Calculated properties

IrRe3 [P6_3/mmc, #194] / DFT (PBE) / average volume per atom: 14.8 Å³ per atom
Li3Mn4O8 [P2] / r2SCAN+U / maximum local magnetic moment: 3.37 μB / magnetization: 1.24 T / unsigned degree of spin polarisation at E_F: 100 % / energy gain of the FM state over the most stable alternative spin configuration: 17 meV per magnetic atom
BeNTh [Cmcm, #63] / r2SCAN meta-GGA / average volume per atom: 15.1 Å³ per atom
Li2CoOSe [I4/mmm] / r2SCAN meta-GGA / maximal altermagnetic spin-splitting energy: 0.31 eV / mean altermagnetic band splitting: 0.044 eV / energy of the lowest non-altermagnetic order relative to the lowest altermagnetic order: 5.4 meV per magnetic atom
Cl6LiMoNi [P222_1, #17] / r2SCAN+U+rVV10 / maximum local magnetic moment: 2.05 μB / magnetization: 0.00 T
MgBeI4 [I-42m] / r2SCAN+rVV10 / crystal density: 4.20 g cm⁻³ / ΔE vs. competing phases: 52 meV/atom / energy of cohesion: 2.80 eV per atom
NaORb3 [P6_3/mmc, #194] / r2SCAN meta-GGA / crystal density: 1.95 g cm⁻³ / ΔE vs. competing phases: 100 meV/atom / energy of cohesion: 1.87 eV per atom
ZnCN2 (zinc carbodiimide) [I-42d, #122] / HSE06 hybrid DFT / computed smallest valence-to-conduction band separation at the same k-point: 5.30 eV
KLaO4V [P4/nmm, #129] / r2SCAN+rVV10 / maximum local magnetic moment: 0.67 μB / magnetization: 0.00 T / energy gain of the FM state over the most stable alternative spin configuration: -74 meV per magnetic atom
Ca2FeO6Re [P2_1/c, #14] / a study of an altermagnet's splitting in HSE06 (with r2SCAN's k-mesh correction) (remark: from a coarse k-mesh) / HSE06 mean altermagnetic band splitting: 0.039 eV
F12Mn2Sn [R-3, #148] / r2SCAN+U / computed band-gap energy: 2.99 eV
MgNiO2 [P4/mmm, #123] / HSE06 hybrid DFT / magnetic moment per atom: 0.00 μB/atom
Eu2PdRh [Pmma, #51] / r2SCAN meta-GGA / heat of formation: -0.53 eV per atom
BeMg2O6Te [Pnma, #62] / r2SCAN meta-GGA / ε_∞ (r2SCAN): 3.28
InPdSn [F-43m, #216] / r2SCAN meta-GGA / average volume per atom: 22.1 Å³ per atom
elpasolite Cs2F6LuNa / HSE06 hybrid DFT / computed band-gap energy: 9.16 eV